First-principles data

| compound | case | method | remark | shortest bond length Hf-O [Å] | longest bond length Hf-O [Å] | bond length Hf-N (to the adsorbate) [Å] |
|---|---|---|---|---|---|---|
| amorphous HfO2 with 6.7 OH per nm² | surface Hf atom (bonded to 6 O, and to N of the adsorbate; 3.0 Å below the adsorbate-free surface's top heavy atom) beside the adsorbed product of the step O-Hf(NMe2)3* + H2O → O-Hf(NMe2)2(OH)* + HNMe2 (earlier: Hf(NMe2)4 binds at O-H and loses NMe2 as HNMe2), coverage 0.84 per nm² | r2SCAN+rVV10 | one small patch, and a learned potential made the glass; the product may have lower forms | 2.06 | 2.27 | 2.30 |